Compound, Symmetry, System, Theory, Remark, Surface energy per unit area [J m⁻²]
Ca7Ag24CuF48, #35, (001) surface, DFT-r2SCAN, -, 0.5
Zr2Cu3, #139, (112) surface, DFT-r2SCAN, perhaps lowered by a distortion, 1.8